Crystal  Space group  System  Method  Remark  Result
Si2CN4  Aea2  interstitial Fe, with the pure elements as reservoirs  HSE06  a lower state may be missing; a hybrid suits this metal reservoir poorly; not checked against measurements  E_form at the VBM (q = -2) 11.11 eV; E_form at the VBM (q = -3) 16.73 eV
4H-silicon carbide  -  fluorine–aluminum defect pair (FC–AlSi), 4H polytype, charge +1, spin 1/2, on the hexagonal site of Si and the quasi-cubic site of C, about Cs symmetry, nucleus: Si with 4 C at 1.88 to 1.92 Å, 2.91 Å from the atom with the most spin, mean of 2 alike  HSE06  this charge is never the stable one; the isotropic part lacks core polarization  ²⁹Si principal hyperfine coupling constant (smallest in magnitude) -17.9 MHz; intermediate-magnitude principal value of the ²⁹Si hyperfine tensor -18.2 MHz; largest-magnitude principal value of the ²⁹Si hyperfine tensor -20.6 MHz